Formula & Symmetry & Functional & Result \\
\hline
Y2FeAuC & P4/mmm & r²SCAN & elastic stiffness C11 215 GPa; elastic stiffness C12 47.7 GPa; elastic stiffness C13 47.4 GPa; elastic stiffness C33 278 GPa; elastic stiffness C44 42.3 GPa; elastic stiffness C66 43.4 GPa \\
TmRh3C & No. 221 & r²SCAN & elastic stiffness C11 346 GPa; elastic stiffness C12 159 GPa; elastic stiffness C44 84.3 GPa \\